Computed values

Nb5Mo4Pt (space group P4/mmm) | r2SCAN | unscreened plasma energy of the conduction electrons 4.70 eV | minimum Drude plasma frequency over polarization directions 4.54 eV | lowest plasmon energy 11.18 eV | −ε_1/ε_2 at 633 nm 0.30 | α_s (opaque sample) 33 % | VLT (10 nm film) 17 %
Ni2IrZnB (space group P4/mmm) | r2SCAN | unscreened plasma energy of the conduction electrons 1.65 eV | lowest plasmon energy 16.69 eV | −ε_1/ε_2 at 633 nm 0.22 | α_s (opaque sample) 41 % | VLT (10 nm film) 25 % | bandwidth of hyperbolic dispersion 0.00 eV
Ca2Ni4GaSn3 (space group P-4m2) | r2SCAN | unscreened plasma energy of the conduction electrons 4.77 eV | minimum Drude plasma frequency over polarization directions 3.95 eV | lowest plasmon energy 13.29 eV | −ε_1/ε_2 at 633 nm 0.73 | α_s (opaque sample) 36 % | VLT (10 nm film) 40 %
Pt3GaB (space group R32) | r2SCAN | unscreened plasma energy of the conduction electrons 3.28 eV | minimum Drude plasma frequency over polarization directions 2.85 eV | lowest plasmon energy 16.08 eV | −ε_1/ε_2 at 633 nm 0.20 | α_s (opaque sample) 38 % | VLT (10 nm film) 22 %
SrY5Ag6 (space group Cmmm) | r2SCAN | unscreened plasma energy of the conduction electrons 4.29 eV | minimum Drude plasma frequency over polarization directions 4.11 eV | lowest plasmon energy 11.15 eV | −ε_1/ε_2 at 633 nm 0.73 | α_s (opaque sample) 38 % | VLT (10 nm film) 56 %
Sc2Pt9Zn (space group P4/mmm) | r2SCAN | unscreened plasma energy of the conduction electrons 4.64 eV | minimum Drude plasma frequency over polarization directions 3.89 eV | lowest plasmon energy 20.94 eV | α_s (opaque sample) 39 % | VLT (10 nm film) 12 % | bandwidth of hyperbolic dispersion 0.00 eV
Y2Pd2In (space group C2/c) | r2SCAN | unscreened plasma energy of the conduction electrons 3.19 eV | minimum Drude plasma frequency over polarization directions 2.58 eV | lowest plasmon energy 12.06 eV | −ε_1/ε_2 at 633 nm 0.57 | α_s (opaque sample) 40 % | VLT (10 nm film) 37 %
SrLaAgAu (space group Amm2) | r2SCAN | unscreened plasma energy of the conduction electrons 3.73 eV | minimum Drude plasma frequency over polarization directions 2.85 eV | lowest plasmon energy 10.74 eV | −ε_1/ε_2 at 633 nm 0.73 | α_s (opaque sample) 37 % | VLT (10 nm film) 46 %
Sc4MgGa5 (space group P4/mmm) | r2SCAN | unscreened plasma energy of the conduction electrons 3.98 eV | minimum Drude plasma frequency over polarization directions 3.09 eV | lowest plasmon energy 14.19 eV | −ε_1/ε_2 at 633 nm 0.15 | α_s (opaque sample) 38 % | VLT (10 nm film) 19 %
Ni2MnAl (space group P4/mmm) | r2SCAN | unscreened plasma energy of the conduction electrons 5.57 eV | minimum Drude plasma frequency over polarization directions 5.19 eV | lowest plasmon energy 15.92 eV | −ε_1/ε_2 at 633 nm 0.11 | α_s (opaque sample) 42 % | VLT (10 nm film) 32 %
MoGaGe (space group P3212) | r2SCAN | unscreened plasma energy of the conduction electrons 2.80 eV | minimum Drude plasma frequency over polarization directions 2.42 eV | lowest plasmon energy 19.13 eV | α_s (opaque sample) 51 % | VLT (10 nm film) 20 % | bandwidth of hyperbolic dispersion 0.00 eV
Ca2Pd4Ge3Bi (space group P-4m2) | r2SCAN | unscreened plasma energy of the conduction electrons 4.88 eV | minimum Drude plasma frequency over polarization directions 1.99 eV | lowest plasmon energy 12.56 eV | −ε_1/ε_2 at 633 nm 0.92 | α_s (opaque sample) 33 % | VLT (10 nm film) 44 %
ZrCoIrGa (space group F-43m) | r2SCAN | unscreened plasma energy of the conduction electrons 3.23 eV | lowest plasmon energy 15.83 eV | α_s (opaque sample) 54 % | VLT (10 nm film) 27 % | average interband ε₂ between 800 and 2500 nm 20
TiMo2Ge6 (space group C222) | r2SCAN | unscreened plasma energy of the conduction electrons 2.02 eV | lowest plasmon energy 19.66 eV | α_s (opaque sample) 45 % | VLT (10 nm film) 14 % | bandwidth of hyperbolic dispersion 0.00 eV | average interband ε₂ between 800 and 2500 nm 29
Hf3Zn2Ga4 (space group C2/m) | r2SCAN | unscreened plasma energy of the conduction electrons 3.25 eV | minimum Drude plasma frequency over polarization directions 2.57 eV | lowest plasmon energy 16.27 eV | α_s (opaque sample) 46 % | VLT (10 nm film) 24 % | bandwidth of hyperbolic dispersion 0.00 eV
YAl2 (space group P63/mmc) | r2SCAN | unscreened plasma energy of the conduction electrons 2.88 eV | minimum Drude plasma frequency over polarization directions 1.97 eV | lowest plasmon energy 14.40 eV | α_s (opaque sample) 41 % | VLT (10 nm film) 15 % | bandwidth of hyperbolic dispersion 0.00 eV